We ran PBE0-D3(BJ)/SMD//B3LYP-D4 on the splitting of the Si–O linkage of Si(OSiH3)2(NH2)-OSiH3 (a molecular model of silicon oxynitride) by a molecule of H3PO4 in aqueous media (3 further explicit waters, etchant at 1 mol/L, associative path) (remark: this method missed its lab check) and found that its ΔG(INT3, adduct) vs. separated reactants at 25 °C is 19.7 kJ mol⁻¹, its free energy of the adduct INT4 relative to the isolated reactants at 25 °C is 20.6 kJ mol⁻¹, its Gibbs free energy change at 25 °C on going from the separated reactants to transition state 4 (breaking of the Si-O bond) is 31.2 kJ mol⁻¹ and its ΔG of the product complex vs. separated reactants (25 °C) is -5.4 kJ mol⁻¹. We ran r²SCAN+rVV10 on the reaction MoO2Cl2 → MoOCl2* + O* at a full inhibitor layer of 1-hexyne (bound by BuCCH → C6H9* + ½ H2; 5.9 per nm²), less one molecule per cell, on bare Mo(110) (1.54 nm² cell) (remark: not checked against measurements; other bonds change too) and found that its adsorbed-product state energy with respect to the isolated reactants is -3.89 eV.